According to PBEsol, Cr6CoRh (Pm-3, No. 200) (superlattice with 1/1 periodicity) has a net magnetization of 0.24 μB/atom.
According to r2SCAN, ScTiAu2 (P2/m) (2 + 2 superlattice) has a formation energy per atom of -0.66 eV/atom.